DFT results

According to HSE06, ScInN2 (space group R3m) (-1.5% biaxial strain in the (0001) plane) has a calculated Eg of 2.3 eV. At the HSE06 level, MgSF (space group C2/m) shows a calculated Eg of 1.5 eV. At the HSE06 level, molybdic oxide-II (+1.5% [001] uniaxial strain) shows a calculated Eg of 3.3 eV. As measured, unstrained MoO3 (Pnma) has a band gap of 2.9 eV (crystalline). At the HSE06 level, TaV7W2Cr2 (space group I4mm) shows a calculated Eg of 0.0 eV. According to HSE06, ordered Sn0.25Ge0.125Si0.625 (space group Cmm2) has a calculated Eg of 0.7 eV. According to evGW@r²SCAN, Na2LiO3 (space group Cm) has a calculated Eg of 6.1 eV. According to HSE06+D3(BJ), InGaTe2 (space group P3m1) (+2.4% biaxial strain in the (0001) plane) has a calculated Eg of 0.4 eV. At the r²SCAN+D3(BJ) level, lead disulfide (space group P6_3mc) shows a calculated Eg of 0.3 eV. According to LDA, SrMg2N2 (space group P-3m1) has a calculated Eg of 1.8 eV. According to HSE06, Sc2ZrTiCu8 (space group I4/mmm) (at the lattice parameters of Sc2ZrTiAg8) has a calculated Eg of 0.0 eV. According to r²SCANh, Li3LaSb2 (space group P-3m1) has a calculated Eg of 0.7 eV. According to LDA+SOC, Ba3SSe2 (space group Immm) (at the lattice parameters of Sr3SSe2) has a calculated Eg of 1.3 eV.